r²SCAN+rVV10 with independent particles and HSE06's gap, at long wavelengths predicts that AgAlTe2 in I-42d has a long-wave birefringence by independent particles of 0.032 and a long-wave refractive index by independent particles of 2.73.
r²SCAN with independent particles and HSE06's gap, at long wavelengths gives TiGeO4 in Cmmm, #65 a long-wave birefringence by independent particles of 0.164 and a long-wave refractive index by independent particles of 2.19.
r²SCAN with independent particles and G0W0's gap, at long wavelengths gives HgMg2Te3 in Cc, #9 a long-wave birefringence by independent particles of 0.022 and a long-wave refractive index by independent particles of 2.47.
r²SCAN with independent particles and HSE06's gap, at long wavelengths gives Sc2O2S in P6_3/mmc, #194 a long-wave birefringence by independent particles of 0.034 and a long-wave refractive index by independent particles of 2.36.
r²SCAN with independent particles and HSE06's gap, at long wavelengths predicts that Ru2Sr3O9 in P-1, #2 has a long-wave birefringence by independent particles of 0.161 and a long-wave refractive index by independent particles of 2.32.
r²SCAN with independent particles and HSE06's gap, at long wavelengths gives wurtzite-derived Mg2PN3 a long-wave birefringence by independent particles of 0.014 and a long-wave refractive index by independent particles of 1.96.
r²SCAN with independent particles and HSE06's gap, at long wavelengths predicts that Bi7O5F11 in C2, #5 has a long-wave birefringence by independent particles of 0.082 and a long-wave refractive index by independent particles of 1.98.
r²SCAN with independent particles and HSE06's gap, at long wavelengths gives BaLa2ZnO5 in I4/mcm a long-wave birefringence by independent particles of 0.017 and a long-wave refractive index by independent particles of 2.03.